SnLa3 in Pm-3m, cubic, (111) facet, 8.7 Å thick layer by LDA (VWN) → calculated band gap 0.00 eV
K4MnZnTe4 in I222 by hybrid DFT (HSE06) → largest spin moment on one atom 4.430 μB